GaAl2Sb3 (P3m1), biaxially strained by +2.4% in the (10-10) plane by DFT-PBEsol → unit-cell parameter c 10.90 Å, mass density 4.507 g/cm3, mean nearest-neighbour distance 2.672 Å, shortest Sb–neighbor distance in the first coordination shell 2.666 Å, longest center-to-vertex distance in the Sb coordination polyhedron 2.717 Å, strain perpendicular to the (10-10) plane -1.534 %
CuPt-ordered In0.5Ga0.5Sb (R3m), biaxially strained by +1% in the (11-20) plane by DFT-PBEsol → unit-cell parameter c 22.16 Å, mass density 5.554 g/cm3, mean nearest-neighbour distance 2.705 Å, shortest Sb–neighbor distance in the first coordination shell 2.663 Å, longest center-to-vertex distance in the Sb coordination polyhedron 2.838 Å, strain perpendicular to the (11-20) plane -0.654 %
tetragonal BaTiO3 (P4mm), biaxially strained by +2.4% in the (100) plane by DFT-PBEsol → unit-cell parameter c 4.141 Å, mass density 5.929 g/cm3, mean nearest-neighbour distance 2.078 Å, shortest Ba–neighbor distance in the first coordination shell 2.774 Å, longest center-to-vertex distance in the Ba coordination polyhedron 2.999 Å, strain perpendicular to the (100) plane -1.566 %; vs observed: unstrained BaTiO3 (tetragonal perovskite, P4mm): a = 3.992, c = 4.032 Å; unstrained BaTiO3 (tetragonal, P4mm): density 6.02 g/cm³ (calculated from crystal structure)
ScRu2 (P6_3/mmc), biaxially strained by +2.25% in the (10-10) plane by DFT-r2SCAN → unit-cell parameter c 8.825 Å, mass density 8.288 g/cm3, mean nearest-neighbour distance 2.640 Å, shortest Ru–neighbor distance in the first coordination shell 2.452 Å, longest center-to-vertex distance in the Ru coordination polyhedron 2.691 Å, strain perpendicular to the (10-10) plane -2.558 %; vs observed: unstrained ScRu2 (MgZn2 type (C14), P63/mmc): a = 5.195, c = 8.525 Å